NiRu in P4/mmm; DFT-PBEsol; DOS within ~0.2 eV of E_F: 1.305 states/eV per atom; Fermi-surface average of v_F: 3.895 10⁵ m/s
Bi2FeAlO6 in R3; MACE-MPA-0 (machine-learned potential) (remark: not the ground state); mean atomic volume: 12.4 A^3/atom
La2ScTiO6 in Fm-3m; MACE-MPA-0 (machine-learned potential); formation enthalpy: -3.44 eV per atom
TiSi4C5 in P3m1; DFT-PBEsol; calculated energy band gap: 1.03 eV